HSE06 at r2SCAN's lattice run on alpha-quartz SiO₂ (P3₂21, no. 154), complex of aluminum incorporated on the silicon sublattice and sulfur incorporated on the oxygen sublattice (Al_{Si}–S_{O}), charge +3, C1 symmetry, local vibrational mode: the only one, mainly a stretch of O-S, in a phonon gap (remark: its lab check passed, but had no case like this; the structure may be metastable in r2SCAN) finished: harmonic wavenumber = 951 cm-1
HSE run on wurtzite AlN, native aluminum interstitial (Alᵢ), M_tot = 1 μ_B at q = 0, M_tot = 0 μ_B at q = -1, metastable state at q = 0 (remark: such energies were too low in their lab check) finished: vertical photoionization energy (electron release from charge -1) = 1.65 eV, vertical emission energy if radiative (hole capture at charge -1) = 3.94 eV
HSE06-D3(BJ)//r2SCAN+rVV10 run on fluorinated monoclinic ZrO2(-111), with 18.0 F per nm², ligand transfer F* + AlCl(CH3)2 → CH3* + AlFCl(CH3), which hands CH3 to a top Zr atom (originally bonded to 5 F and 3 O; already with 2 CH3 in place of as many F), 1.33 nm² cell (remark: r2SCAN+rVV10 missed its lab check on barriers; a higher saddle may lie on the way; a surface atom is also pulled from its site; the barrier may be largely the molecule's release from another site; the starting surface has a lower form; the surface is metastable, as it has a lower form) finished: activation barrier (from the adsorbed state) = 1.56 eV, transition-state energy (relative to the separated reactants) = 0.07 eV, reverse barrier (from the adsorbed products) = 1.17 eV, overall barrier (largest rise from any state to a later one, desorption included) = 2.66 eV
HSE run on H at an interstitial site in amorphous In-W oxide (In:W = 14:1 at. ratio), averaged over sites (remark: a learned potential made the glass; probably too shallow; leaves out levels buried in the valence band, so may be too shallow) finished: filled Kohn-Sham level of H relative to the conduction band minimum (charge -1) = -1.87 eV
HSE run on sapphire (Al₂O₃), complex of magnesium incorporated on the aluminum sublattice and nitrogen incorporated on the oxygen sublattice (Mg_{Al}–N_{O}), charge -1, spin 1/2, about C1 symmetry, nucleus: N with 3 Al at 1.86 to 1.96 Å and 1 Mg at 2.18 Å, part of the defect and with the most spin finished: principal ¹⁴N hyperfine value (smallest in size) = -19.6 MHz, principal ¹⁴N hyperfine value (middle in size) = -19.8 MHz, principal ¹⁴N hyperfine value (largest in size) = 97.2 MHz, core-polarization part of the isotropic ¹⁴N hyperfine coupling = -38.0 MHz
r2SCAN-D4//ωB97X-D3(BJ) run on gaseous RuHCl3, name: trichlorohydridoruthenium (remark: not checked against measurements; a ground state's spin is unsure; this method's vertical and adiabatic electronic energies are in an impossible order, so at least one is poor) finished: vertical ionization energy = 9.11 eV, adiabatic ionization energy (the cation is rearranged) = 9.61 eV
rev-vdW-DF2 run on the reaction Ru(PhEt)(chd)* → Ru(cyclo[C(CH2CH2)CHCHCHCHCH])(chd)* + H* on Ru(10-15) precovered with 5.9 O per nm², 1.69 nm² cell, PhEt: ethylbenzene, chd: 1,3-cyclohexadiene (remark: this method missed its lab check on clean surfaces' barriers; the layer rearranges into a higher form than its reference, and a lower one may exist; the search may have missed a lower arrangement of the layer; the clean surface was searched harder than the layer) finished: energy of the transition state less that on the clean surface, both relative to the gas = 2.37 eV
PBEsol on r2SCAN geometries run on interstitial Ni in densified vitreous SiO₂, average of the lowest-energy sites of the cells (remark: not checked against measurements; the glass is a bond-switching model; this method may prefer other sites) finished: transition level above valence band (+1/0) = 3.22 eV, transition level above valence band (0/-1) = 4.35 eV
r²SCAN run on an extra Ca atom in amorphous SiOCN with 11% H, charge 0, mean over cells (remark: the glass is a bond-switching model) finished: Bader charge of Ca (at the transition state of migration) = 1.61 e, net spin moment (at the transition state of migration) = 0.0 μB, distance from Ca to its nearest atom (at the transition state of migration) = 2.09 Å, strain energy of the glass (at the transition state of migration) = 6.15 eV
TASK run on H_i point defect near the interface of a-HfO₂ on a-In₂O₃, 3.4 Å from interface 1 in a-HfO₂, bonded to 1 O for q = +1 and to 2 Hf for q = -1 (remark: one site in one model; a metastable level in HSE06; not converged with the cell's size; its depth differs with its charge; the same calculation in HSE06 missed its lab check) finished: transition level above valence band of amorphous In2O3 (0/-1) = 0.22 eV
ωB97M-V/SMD//B3LYP-D4 run on reaction of HF with H₃O⁺ in water that breaks the Si-O bond of Si(OH)₃-OSi(CH₃)₃ (cluster model of a silylated oxide or low-k film), associative reaction path, 1 M etchant as a preformed complex, 3 added explicit waters (remark: this method missed its lab check) finished: electronic energy of the third intermediate relative to the separated reactants (adduct) = -55.1 kJ/mol, electronic energy of the fourth transition state relative to the separated reactants (Si-O breaks) = -42.1 kJ/mol, electronic energy of the product complex relative to the separated reactants = -62.2 kJ/mol
LDA run on wurtzite-type GaN with zinc substituted on 16.7% and hafnium on 16.7% of the cation sites, (0001)-oriented film at +2% epitaxial strain, biaxial, one Ga₃₂Zn₈Hf₈N₄₈ special quasirandom structure, uniform switching through the hexagonal layered (h-BN-type) phase (remark: not checked against measurements) finished: switching barrier = 280.3 meV per formula unit, energy of the reversed state relative to the start, with the dopants left in place = -3.7 meV per formula unit, spontaneous polarization (half the charge switched along c) = 115.4 μC/cm²